## ZnSiN2 (zinc silicon nitride) (space group R-3m, no. 166)
DFT (PBEsol) results
atomic volume: 8.6 Å^3/atom